## Ca5 O6 Zn1(010) surface [C2/m, monoclinic], t$_{film}$ = 14.9 Å
r²SCAN results
computed band gap: 2.39 eV

## C3 Hf2 V2(001) surface [C2/m, monoclinic], t$_{film}$ = 14.9 Å
HISS results
computed band gap: 0.00 eV